{"formula": "amorphous InGaZnO4 generated with a cooling rate of 270 K/ps", "case": "Ga atom (bonded to 4 O; 3.51 Å from the defect) at an O vacancy (charge +2; the missing O was bonded to 2 In and 2 Zn; nearest metals In at 2.2 Å, In at 2.4 Å, Zn at 2.7 Å, Zn at 2.9 Å and Zn at 3.1 Å)", "xc": "HSE06 on r2SCAN geometries", "remark": "such values missed their lab check; a learned potential made the glass; the sign means little, as η is near 1", "quadrupole coupling C_Q of ⁷¹Ga [MHz]": 13.0}